{"compound": "hydroboracite (CaMgB6O8(OH)6·3H2O)", "method": "r2SCAN meta-GGA", "stiffness coefficient c46 [GPa]": 11.4}